{"formula": "BaRhCu2", "sg": "R-3m, No. 166", "case": "(11-20) face, d_slab = 6.4 Å", "xc": "r2SCAN+SOC", "remark": "doubtful: it includes the strain energy of another functional's geometry", "surface energy per unit area [J/m^2]": 1.1}
{"formula": "YZr4Ru5", "sg": "P4/mmm, No. 123", "case": "(101) face, d_slab = 9.6 Å", "xc": "MACE-MPA-0 (machine-learned potential)", "surface energy per unit area [J/m^2]": 2.3}
{"formula": "MgY2Te4", "sg": "C2/m, No. 12", "case": "(010) face, d_slab = 10.6 Å", "xc": "DFT (PBEsol)", "surface energy per unit area [J/m^2]": 0.6}
{"formula": "La2YSb2", "sg": "P4/mbm, No. 127", "case": "(100) face, d_slab = 12.5 Å", "xc": "HSE12+SOC", "remark": "doubtful: it includes the strain energy of another functional's geometry", "surface energy per unit area [J/m^2]": 1.2}